Computed values

Compound & Method & Remark & Thermodynamic threshold (T = 0 K) [eV] \\
\hline
the gas-phase dissociative electron attachment e⁻ + SbPhCl2 → SbCl2 + Ph⁻ & B2GP-PLYP-D3(BJ)//ωB97X-D3(BJ) & not checked against measurements & 1.94 \\
gas-phase ion-pair formation e⁻ + In(NMe2)2 → In(NMe2)⁺ + NMe2⁻ + e⁻ & ωB97M-V//ωB97X-D3(BJ) & not checked against measurements & 6.97 \\
formation of the TaFCl3⁺/F⁻ ion pair in electron collisions with free TaF2Cl3 molecules & PBE0-D3(BJ)//ωB97X-D3(BJ) & not checked against measurements & 9.45 \\
TiHCl2⁺ + Cl + 2e⁻ channel in electron ionization of gaseous TiHCl3 & ωB97M-V//ωB97X-D3(BJ) & not checked against measurements; a ground state's spin is unsure & 12.82 \\
the gas-phase dissociative ionization e⁻ + GaMe2(AsH3) → GaMe(AsH3)⁺ + CH3 + 2 e⁻ & B2GP-PLYP-D3(BJ)//ωB97X-D3(BJ) & not checked against measurements & 8.46 \\
gas-phase electron-impact dissociative ionization SiCl2I + e⁻ → Cl⁺ + SiClI + 2e⁻ & ωB97M-V//ωB97X-D3(BJ) & not checked against measurements & 15.79 \\
gas-phase dissociative electron attachment e⁻ + W(NtBu)2(NMe2) → W(NtBu)(NMe2)⁻ + NtBu & PBE0-D3(BJ)//ωB97X-D3(BJ) & not checked against measurements; a ground state's spin is unsure & 4.77 \\
SnCl2⁺ + F + 2e⁻ channel in electron ionization of gaseous SnFCl2 & CCSD(T)//ωB97X-D3(BJ) & not checked against measurements & 12.87 \\